First-principles data

According to DFT (r2SCAN), vanadium bismuth oxide (VBiO$_{5}$) in C2/c, monoclinic (under biaxial strain of -0.75% in the (001) plane) has a longest distance from Bi to its first shell of neighbours of 2.122 Å and a strain normal to the (001) plane of 0.375 %.